Ga$_6$PAs$_5$ (C2), +2% [100] uniaxial strain by HSE => maximum distance from As to its first-shell neighbors 2.476 Å, average Poisson strain -0.494 %
Cr$_3$Al$_4$Ga$_4$ (Cm) by r²SCAN => atomic volume 13.7 Å^3/atom